With DD-r²SCAN, we obtain for a Liᵢ-Mg_Si pair in quartz (silicon(IV) oxide) (P3₂21, No. 154) (net spin 2 μB at charge +1 and 1 μB at charge 0) (remark: the spin is unsure; such barriers missed their lab check, and real ones can be far lower) a hole capture barrier from Marcus theory (initial charge state 0) of 0.30 eV.